According to LDA on r2SCAN+rVV10 geometries, a vacuum-separated HfO2 (001) slab containing 6 cation planes and constructed from the non-centrosymmetric orthorhombic structure (space group Pca2_1) (polar axis along c, 1×2 supercell (52 Å²) with 2 OH⁻ adsorbed on the positive surface and 2 H⁺ on the negative surface, 2 Dy substituting for Hf and 1 oxygen vacancy, dopants in the outermost cation layer of the negative polar surface) (remark: the same calculation in r2SCAN+rVV10 missed its lab check; the doped film is only metastable with the dopants in the middle) has a segregation energy from the film's middle (negative if favorable) of -0.437 eV per Dy.